Calculated properties

When a neutral missing Pt atom (Va_{Pt}) (next to 4 Ni, 4 Pt and 4 V) in V₃Pt₄Ni (Pmmm) (32-atom cell, from the pure elements) is calculated with OFR2 (remark: doubtful: it includes the strain energy of another functional's geometry), the formation energy E_f is 2.7 eV.